Simulation summary

Crystal & Symmetry & Functional & Bulk modulus [GPa] \\
\hline
Co3Pd2 & P4/mmm & r2SCAN & 196 \\
tetragonal Ta₅Mo₃ & #123 & EAM (force field) & 210 \\
CeZnCd & P63/mmc & SevenNet-l3i5 (machine-learned potential) & 56 \\
orthorhombic Ta₃CuAu₂Zn₆ & #65 & PBEsol & 157 \\